Calculated properties

Compound	Space group	System	Functional	Remark	Total (electronic + ionic) dielectric constant	experiment
FrNbS₄Tl₂	I-42m	-	DFT (r2SCAN)	-	16.0	-
LuScSe2O6F2	Pm	-	DFT (r2SCAN)	-	9.5	-
21R-CSi	-	+1.2% uniaxial strain along [1-100]	DFT-PBEsol	-	10.6	unstrained CSi (phase not stated): static permittivity 10.03
TlHfS2Cl	P21/m	-	DFT (r2SCAN)	-	22.6	-
CdCl₆KSb	P312	-3% biaxial strain in the (0001) plane	DFT (r2SCAN)	-	11.4	-
AuGeAs	R3m	-	DFT-PBEsol	doubtful	15.0	-
Ag₂Cl₆GePb	R3	-	DFT-PBEsol	-	24.8	-
chalcopyrite GeMgP₂	-	+0.8% uniaxial strain along [001]	DFT-PBEsol	-	12.1	-
Li₃Se₄Ta	P-43m	-	DFT-PBEsol	-	4.3	-
Ba3SiSe4O	R3m	-	DFT-PBEsol	-	13.3	-
Sr2Ca2Mg2P2BiSb	Cm	-	DFT (r2SCAN)	doubtful	14.9	-
Ag₄BrCl₃	Pm-3m	-	r2SCAN+D3(BJ)-ATM	-	11.2	-